Ca2MgGa3Al4 (P-4m2) by r2SCAN meta-GGA => interband imaginary permittivity ε″ at 0.5 eV 33, interband imaginary permittivity ε″ at 0.75 eV 33, interband imaginary permittivity ε″ at 1 eV 30, interband imaginary permittivity ε″ at 1.25 eV 17, interband imaginary permittivity ε″ at 1.5 eV 25, interband imaginary permittivity ε″ at 2 eV 33
Tb3Zn11 (Immm) by r2SCAN meta-GGA => 5d-projected electron count per Tb site in the occupied bands 3.0, centre of gravity of the occupied Tb 5d states with respect to the Fermi energy -2.15 eV, 3d-projected electron count per Zn site in the occupied bands 10, centre of gravity of the occupied Zn 3d states with respect to the Fermi energy -7.50 eV
Mo<sub>2</sub>NpLiO<sub>8</sub> (C2) by r2SCAN+U => net magnetization 0.3 μ_B/atom
Pd<sub>6</sub>NbMg (P4/mmm) by r2SCAN meta-GGA => partial DOS of Nb 4d states at E<sub>F</sub> per eV and Nb atom 0.47, partial DOS of Pd 4d states at E<sub>F</sub> per eV and Pd atom 0.29
Ni2TiGa (P63/mmc) by r2SCAN meta-GGA => modulus of rigidity (G) 67.2 GPa, modulus of elasticity 179 GPa, Poisson's ratio σ 0.33, crystallographic density D<sub>x</sub> 7.50 g cm⁻³, bulk modulus 176 GPa, universal anisotropy index A^U 0.64
La4CuGe3 (Pmm2) by r2SCAN meta-GGA => resistivity–mean free path product along the worst axis 86.2 ×10⁻¹⁶ Ω m², spin polarisation of the current 36 %
Sc5TiAl3 (P63/mcm) by r2SCAN meta-GGA => K<sub>0</sub> 76 GPa
Ga<sub>2</sub>CuPtLa (P4/nmm) by r2SCAN meta-GGA => CIELAB lightness 78, colour parameter a* 2, b* value 3, C* 4
Zn<sub>3</sub>Ag<sub>6</sub>Sr<sub>2</sub> (R-3c) by r2SCAN meta-GGA => CIELAB lightness 88, colour parameter a* -1, b* value 1, C* 1
PdCo<sub>2</sub>Se<sub>4</sub> (C2/m) by r2SCAN meta-GGA => partial DOS of Co 3d states at E<sub>F</sub> per eV and Co atom 0.58, partial DOS of Pd 4d states at E<sub>F</sub> per eV and Pd atom 0.67, partial DOS of Se 4p states at E<sub>F</sub> per eV and Se atom 0.37
Sb<sub>2</sub>O<sub>8</sub>STe (P-1) by r2SCAN meta-GGA => electric field gradient V<sub>zz</sub> at Te -46.4 ×10²¹ V/m², asymmetry parameter of the electric field gradient at Te 0.21, electric field gradient V<sub>zz</sub> at S 2.30 ×10²¹ V/m², asymmetry parameter of the electric field gradient at S 0.86, modulus of the sulfur nuclear quadrupole coupling e²Qq/h 3.86 MHz, maximum sulfur nuclear quadrupole resonance (NQR) frequency 2.15 MHz
BaZrI<sub>6</sub>O<sub>18</sub> (P-1) by r2SCAN meta-GGA => effective mass of electrons 2.10 mₑ